First-principles data

[r2SCAN+rVV10] amorphous SiO2 with 4.1 F per nm², etch step (*O)SiF3 + H2O(g) → *OH + SiF3(OH)(g) (H2O breaking the last Si-O back bond; once the site has reacted with 1 HF), at the Si that starts bonded to F at 1.56, F at 1.57, F at 1.57 and O at 1.61 Å, whose 1.61 Å bond breaks, 1.45 nm² cell (remark: not checked against measurements; one patch of a glass that a learned potential made; one site of one small amorphous model; the surface is metastable, as it has a lower form): adsorption energy before reaction (negative if bound) = -0.36 eV, reaction energy (from the separated reactants to the separated products) = 0.15 eV, reaction energy (from the separated reactants to the separated products, at the best site found) = 0.09 eV, reaction energy (from the separated reactants to the adsorbed products, before desorption) = -0.53 eV, desorption energy of the gaseous product = 0.68 eV
[r²SCAN] amorphous InGaZnO4 (a-InGaZnO4), O atom (bonded to 1 In, 1 Ga and 1 Zn; 3.38 Å from the defect) at an O vacancy (charge 0; the missing O was bonded to 1 In and 2 Ga; nearest metals Ga at 1.9 Å, In at 2.2 Å, Ga at 3.0 Å, In at 3.0 Å and Zn at 3.5 Å) (remark: such values missed their lab check; a learned potential made the glass; includes a lasting rearrangement of the glass; the sign means little, as η is near 1): quadrupole coupling C_Q of ¹⁷O = -4.56 MHz, field-gradient asymmetry η = 0.98
[optB88-vdW//rev-vdW-DF2] conversion of adsorbed CH3C(O)CHCHC(CC)CC and adsorbed oxygen into adsorbed CH2C(O)CHCHC(CC)CC and adsorbed OH on Ru(10-11) (remark: not checked against measurements): reaction energy (each species adsorbed separately) = 0.09 eV
[transition-state theory on HSE06-D3(BJ)//r2SCAN+rVV10 with a ωB97M-V cluster correction] Si(100)-(2×1) fully covered by NH2–Si–Si–H dimers, all oriented the same way within the row, etch step (*Si)2(*SiH)Si(NH2) + H2O(g) + H2O(g) → (*Si)(*SiH)Si(NH2)(OH) + *SiH + H2O(g) (H2O breaking the Si-Si back bond, with a second H2O as the proton's relay), computational cell spanning 1.18 nm² in the surface plane (remark: r2SCAN+rVV10 missed its lab check on barriers): log10 of the rate constant of crossing the barrier in s⁻¹ (from the adsorbed state, 25 °C) = -19.6, log10 of the rate constant of crossing the barrier in s⁻¹ (from the adsorbed state, 250 °C) = -6.4, log10 of the rate constant of crossing the barrier in s⁻¹ (from the adsorbed state, 600 °C) = 0.6
[r2SCAN with semicore states] amorphous In-Ga-Zn-O (In:Ga:Zn = 1:3:2), Ga atom (bonded to 5 O at 1.87 to 2.09 Å), undefected host, quenched structure no. 4 (remark: such values missed their lab check; a learned potential made the glass): quadrupole coupling C_Q of ⁷¹Ga = -14.0 MHz
[rev-vdW-DF2//r2SCAN+rVV10] Ge(110) surface with its remaining dangling bonds terminated by H, reaction Ge2H6(g) → GeH3* + GeH3* (dissociative adsorption) at two bonded surface atoms (bare Ge and bare Ge), cell cross-section 1.36 nm² parallel to the surface (remark: r2SCAN+rVV10 missed its lab check on barriers; other bonds change too; the product isn't quite the equation's): reverse barrier = 0.70 eV
[r2SCAN+rVV10] amorphous HfO2 substrate (OH coverage 6.7 nm⁻²) bearing the MoF5* and F* fragments of MoF6 in a relaxed configuration where Mo has pulled one O off the surface, H2 adsorbed, cell footprint 1.19 nm² (remark: one patch of a glass that a learned potential made; the precursor's own reaction is doubtful): change in the cell's dipole moment on adsorption (positive if its positive end points outward) = -0.01 e Å, zero-point correction to the adsorption energy = 0.06 eV, harmonic entropy of adsorption (250 °C, 1 bar) = -75 J/(mol K)
[r²SCAN] amorphous In-Zn oxide (In:Zn = 1:3), O atom (neighbours Zn at 1.90 Å (which has 4 O), Zn at 1.95 Å (3 O), Zn at 2.03 Å (5 O), Zn at 2.06 Å (5 O); 3.19 Å from the defect) at an O vacancy holding one H (charge -1; as H on metal; the missing O was bonded to 1 In and 3 Zn; nearest metals Zn at 1.9 Å, Zn at 2.0 Å, Zn at 2.1 Å, In at 2.1 Å and Zn at 3.0 Å) (remark: not checked against measurements; a learned potential made the glass; it may ionize in a larger cell; metals trap two of the electrons, and in HSE06 such forms are almost never as stable as charge +1; without the cell's charged background, about 0.2 eV higher per unit of positive charge; with the core hole its sign may differ): initial-state O 1s binding-energy shift (relative to its element's mean in the defect-free film) = -0.82 eV, initial-state O 1s binding-energy shift (relative to the same atom without the defect) = -0.67 eV
[PBE0-D3(BJ)/SMD//B3LYP-D4] hydrolytic cleavage of the Si-Si bond of Si(SiH3)(OH)F-SiH3 in liquid water (cluster model for Si), in neat water with 3 additional explicit waters, associative route (remark: this method missed its lab check): Gibbs energy of the reactant complex relative to the separated reactants (25 °C) = 7.9 kJ/mol, Gibbs energy of the first transition state relative to the separated reactants (Si-O forms and 2 H transfers, 25 °C) = 53.8 kJ/mol, Gibbs energy of the intermediate relative to the separated reactants (adduct, 25 °C) = 55.9 kJ/mol, Gibbs energy of the second transition state relative to the separated reactants (Si-Si breaks and 3 H transfers, 25 °C) = 79.0 kJ/mol, Gibbs energy of the product complex relative to the separated reactants (25 °C) = -91.6 kJ/mol
[r2SCAN-D4//rev-vdW-DF2] gaseous ReC5O5 in the saturated vapor over solid Re2(CO)10, molecular crystal, SG C2/c, 2 f.u./primitive cell (remark: the same calculation in rev-vdW-DF2 missed its lab check on differences between like compounds; melting and decomposition are ignored; this method overstates metal-organics' vapor pressures, on average over tenfold): mole fraction (at the temperature where the vapor pressure is 1 Torr) = 3.2e-11
[transition-state theory with Eckart tunneling on ωB97M-V//ωB97X-D3(BJ)] exchange reaction MoF6(g) + AlH3(g) → MoHF5(g) + AlH2F(g) (remark: not checked against measurements; overstated, as the saddle lies below the reactants): log10 of the reaction probability per collision (100 °C, high-pressure limit) = -3.0, log10 of the reaction probability per collision (200 °C, high-pressure limit) = -3.0, log10 of the reaction probability per collision (300 °C, high-pressure limit) = -3.0, log10 of the reaction probability per collision (400 °C, high-pressure limit) = -3.0